DFT results

| Formula | Symmetry | System | Method | Remark | Specific surface energy [J/m^2] |
|---|---|---|---|---|---|
| Ag2NiGaF8 | Cmmm | (010) surface, 3.7 Å film | r²SCAN+rVV10 | doubtful: it includes the strain energy of another functional's geometry | 0.31 |
| trigonal TaTi<sub>2</sub>SiC<sub>4</sub> | #156 | (11-20) facet, film 6.5 angstroms in thickness | PBEsol | - | 2.04 |
| trigonal BaMgAu<sub>2</sub>Al<sub>2</sub> | #164 | (11-20) facet, film 4.5 angstroms in thickness | r²SCAN+D4 | - | 0.97 |
| tetragonal Hf<sub>2</sub>NbC<sub>3</sub> | #139 | (001) facet, film 20.4 angstroms in thickness | PBEsol | - | 1.91 |
| rhombohedral Pb<sub>3</sub>Sn<sub>2</sub>Se<sub>5</sub> | #166 | (11-20) facet, film 8.5 angstroms in thickness | r²SCAN | - | 0.24 |
| tetragonal ZrGa<sub>2</sub>Al | #119 | (100) facet, film 5.8 angstroms in thickness | PBEsol | - | 1.80 |
| monoclinic YSc<sub>5</sub>S<sub>6</sub> | #12 | (010) facet, film 5.5 angstroms in thickness | HISS+SOC | doubtful: it includes the strain energy of another functional's geometry | 1.04 |
| trigonal ordered ZrSb<sub>0.5</sub>As<sub>0.25</sub>P<sub>0.25</sub> | #164 | (11-20) facet, film 5.7 angstroms in thickness | PBEsol | - | 1.64 |
| tetragonal HfTiNiSi<sub>2</sub> | #119 | (100) facet, film 7.6 angstroms in thickness | PBEsol | - | 1.87 |
| orthorhombic Co<sub>4</sub>Pt<sub>3</sub>Ni | #71 | (010) facet, film 9.3 angstroms in thickness | HSE06 | doubtful: it includes the strain energy of another functional's geometry | 1.68 |
| monoclinic Co<sub>2</sub>Pt<sub>3</sub>Ni<sub>4</sub> | #12 | (100) facet, film 10.4 angstroms in thickness | HSE06 | doubtful: it includes the strain energy of another functional's geometry | 1.81 |
| tetragonal NpCl<sub>4</sub> | #141 | (110) facet, film 11.6 angstroms in thickness | r²SCAN | doubtful: the cell isn't fully relaxed | 0.25 |
| MgScZr | I4mm | (110) surface, 11.3 Å film | r²SCAN | - | 1.41 |
| LaPdGa | P-62m | (10-10) surface, 12.4 Å film | PBEsol | - | 1.23 |
| LaRhSn3 | I4mm | (100) surface, 9.5 Å film | PET-MAD-S 1.6 (machine-learned potential) | - | 0.83 |
| hexagonal SrMgGa<sub>4</sub> | #191 | (11-20) facet, film 9.1 angstroms in thickness | r²SCAN | - | 0.72 |
| tetragonal Cs<sub>2</sub>OsO<sub>2</sub>Cl<sub>4</sub> | #139 | (100) facet, film 14.4 angstroms in thickness | HISS | doubtful: it includes the strain energy of another functional's geometry | 0.09 |
| tetragonal MgGeN<sub>2</sub> | #122 | (110) facet, film 8.3 angstroms in thickness | rMS-RPBEl | doubtful: it includes the strain energy of another functional's geometry | 1.67 |
| tetragonal Sc<sub>3</sub>ZnAl<sub>2</sub> | #123 | (101) facet, film 12.5 angstroms in thickness | r²SCAN | - | 1.65 |
| tetragonal MnPd<sub>3</sub>Al<sub>4</sub> | #123 | (110) facet, film 4.2 angstroms in thickness | MACE-MPA-0 (machine-learned potential) | - | 1.30 |
| tetragonal LiSrBi | #129 | (100) facet, film 7.2 angstroms in thickness | PBEsol | - | 0.73 |
| monoclinic Zr<sub>2</sub>NiCu | #11 | (001) facet, film 5.9 angstroms in thickness | PBEsol | - | 2.16 |
| tetragonal Ta<sub>4</sub>Mo | #87 | (100) facet, film 7.3 angstroms in thickness | PBEsol | - | 3.15 |
| Sc5In2Al | I4/mmm | (100) surface, 6.7 Å film | PBEsol | - | 1.23 |